Simulation summary

We ran GAM on cubic Hg4STe3 (P-43m, no. 215) (+1.5% biaxial strain parallel to (001)) and found that its V/N is 36.9 A^3/atom. We ran HSE06 hybrid DFT on orthorhombic TlVF8 (Amm2, no. 38) and found that its V/N is 13.7 A^3/atom.